Calculated properties

1. a-HfO2-coated a-In3GaZn2O8, Hf atom (bonded to 6 O at 2.00 to 2.27 Å; 3.1 Å from the defect's centre; 4.4 Å into the amorphous HfO2 from the interface) at an O vacancy (charge +2; 5.5 Å into the amorphous HfO2 from the interface) in a stack: PBEsol ΔSCF on HSE06 geometries (remark: atoms' shifts narrowly missed their lab check; one small model of the interface; includes a wider rearrangement of the stack; atoms move off their sites; the frozen core made Hf's shifts 21% too large in test molecules) Hf 4f chemical shift due to final-state effects, relative to the same atom in the defect-free system -0.03 eV
2. rhombohedral AlLaO3 (space group R-3c), nearest-neighbor V_Al–H_i pair, charge -2, atom: O with 1 Al at 1.81 Å and 4 La at 2.39 to 2.77 Å, 2.0 Å from the defect: r2SCAN ΔSCF (remark: such values missed their lab check) O 1s binding energy shift with respect to the pristine bulk -1.11 eV, initial-state term of ΔEB(O 1s) (defective minus perfect crystal) -0.93 eV, core-hole screening component of the oxygen 1s XPS chemical shift vs. the defect-free crystal -0.18 eV
3. pristine Co(0001), surface Co atom (bonded to 9 Co, and to Ta of the adsorbate; 0.2 Å below the adsorbate-free surface's top heavy atom) beside the adsorbed product of the step TaCl5 → TaCl4* + Cl*, coverage 1.19 per nm²: r2SCAN on r2SCAN+rVV10 geometries (remark: the product may have lower forms) ground-state Bader charge of Co -0.45 e, Bader charge of Co with the core hole (hole charge included) -0.46 e, ground-state μ_spin(Co) 1.17 μB, μ_spin(Co) with the core hole 0.16 μB
4. dehydrated a-SiO2 (strained, exposed Si sites, 1.4 free OH nm⁻²), surface Si atom (bonded to 4 O, and to N of the adsorbate; 1.4 Å below the adsorbate-free surface's top heavy atom) beside intact adsorbed Zr(NEtMe)4, coverage 0.69 per nm²: PBEsol ΔSCF on r2SCAN+rVV10 geometries (remark: its lab check passed, but had no case like this; one small patch, and a learned potential made the glass; the surface is metastable, as it has a lower form; at best metastable, as a reacted form is lower) Si 2p3/2 binding energy (referenced to the vacuum level of the adsorbate-free surface, calibrated to one measured line) 108.47 eV, Si 2p3/2 binding energy shift relative to the substrate peak -0.10 eV
5. wurtzite AlN, nearest-neighbor B_Al–Y_Al pair, charge +1, spin 1/2, about Cs symmetry, nucleus: N with 4 Al at 1.86 to 1.89 Å, 2.92 Å from the atom with the most spin, mean of 2 alike: r2SCAN on HSE06 geometries (remark: in a test radical the isotropic part was over 25% off the all-electron value) ¹⁴N isotropic hyperfine coupling constant 4.50 MHz, ¹⁴N anisotropic hyperfine constant b (A∥ = a + 2b) 2.95 MHz
6. ScCl2⁺ + NiPr2 + 2e⁻ channel in electron ionization of gas-phase ScCl2(NiPr2): PBE0-D3(BJ)//ωB97X-D3(BJ) (remark: not checked against measurements) thermodynamic threshold energy at 0 K 11.02 eV
7. orthorhombic ZrSi2 (space group Cmcm), vanadium replacing Zr: r2SCAN meta-GGA (remark: not checked against measurements) V impurity formation energy, referenced to bulk V and bulk Zr 2.01 eV
8. the reaction BOC(CF3)(CHC(CF3)(O))* → hfac* + B* on Ir(100), hfac: hexafluoroacetylacetonate: optB88-vdW//rev-vdW-DF2 (remark: not checked against measurements) ΔE_rxn (species adsorbed separately) -0.01 eV
9. H-terminated Si(100)-(2×1) (one H per dimer atom), band of the bend of CH bonded to two C (the 3rd highest in wavenumber of 9 such; 2 modes per cell) at the reacting site after the step Si-H* + SiPh(OMe)3 → Si-SiPh(OMe)2* + MeOH, 1.2 nm² cell: r2SCAN+rVV10 (remark: not checked against measurements; the product may have lower forms) IIR per cell (E ⊥ surface) 0.2 km/mol
10. bixbyite In2O3 (space group Ia-3), Ag on In's site, on the In site with 6 O neighbours at a mean 2.18 Å, net spin 1 μB at charge +1 and 0 μB at charge 0, in a metastable form at charge 0: HISS (remark: the host also self-traps holes; such barriers missed their lab check, and real ones can be far lower) classical hole capture barrier at charge 0 from the configuration coordinate diagram 0.04 eV, Marcus barrier height for hole trapping at the defect with charge 0 0.02 eV
11. orthorhombic NiSi (space group Pnma), ruthenium atoms randomly occupying nickel lattice sites, 12.0 per 100 lattice sites, or 24% of the Ni sites: DFT (PBEsol) (remark: a cell changed shape, which a film might not allow) minimum Ru–Ru nearest-neighbor distance 2.80 Å, shortest Ru–Ni distance 2.71 Å, shortest Ru–Si distance 2.28 Å, minimum Ni–Ni nearest-neighbor distance 2.61 Å, shortest Ni–Si distance 2.21 Å, minimum Si–Si nearest-neighbor distance 2.55 Å
12. a-In-Zn-O (cation ratio In:Zn = 2:1), Zn atom (bonded to 4 O at 1.93 to 2.03 Å) (the higher in coupling of 2 such), defect-free, quenched sample 4: r2SCAN meta-GGA (remark: such values missed their lab check; a learned potential made the glass; the sign means little, as η is near 1) ⁶⁷Zn quadrupole coupling constant (C_Q) 16.8 MHz, asymmetry parameter of the nuclear quadrupole interaction 0.90
13. fluorinated monoclinic HfO2(-111), with 18.3 F per nm², C atom (bonded to O and Co; C-O 1.17 Å, C-Co 1.72 Å) of intact adsorbed dicobalt hexacarbonyl tert-butylacetylene, coverage 0.76 per nm²: r2SCAN on r2SCAN+rVV10 geometries (remark: the surface is metastable, as it has a lower form; a bond of the surface opens) ground-state Bader charge of C 0.94 e
14. antimony interstitial in amorphous TiB2, relaxed from the largest voids, mean over sites: RPBE on r2SCAN geometries (remark: not checked against measurements; a learned potential made the glass; an estimate, as the glass settled further at some sites; the glass settled further at some sites) incorporation energy with respect to bulk Sb 1.72 eV
15. Zr(MeCp) adsorbed on Al-terminated D023-ZrAl3(110): rev-vdW-DF2 net Bader charge of the adsorbate 0.65 e, ΔΦ_ads at an area of 1.47 nm² per adsorbate -0.15 eV, harmonic ν_max of the adsorbate 3151 cm^-1
16. InAlP2 (P-4m2) with Sn on 6.25% of the In sites (6.8×10²⁰ cm⁻³), ordered alloy, periodic array of neutral dopants, at the undoped r2SCAN lattice, no spin-orbit coupling: HSE06 on r2SCAN geometries (remark: not checked against measurements; its carriers are neither clearly free nor bound) calculated majority-spin in-gap impurity band centroid above the valence band edge 2.15 eV, calculated offset from the valence band maximum to the bottom of the majority-spin in-gap dopant band 1.93 eV, calculated top of the majority-spin in-gap impurity band relative to the VBM 2.23 eV, degree of filling of the spin-majority impurity band in the forbidden gap 100 %, projection of the spin-up (majority) in-gap impurity band onto the Sn atom 30 %, percentage of the dopant-induced majority-spin band in the gap residing on the atoms next to tin 40 %